Compound, Space group, Case, Theory, Energy of formation [eV/atom]
Ru₃PdAl₄ intermetallic, Pmmm, -, DFT-r2SCAN, -0.8
Ca₂Ga₃ intermetallic, Cmcm, -, DFT-r2SCAN, -0.6
BaSrZr2O6, Cmmm, -, DFT-r2SCAN, -3.6
YMn₂Ge₂ (yttrium manganese germanide), I4/mmm, spin-restricted, DFT-r2SCAN, -0.2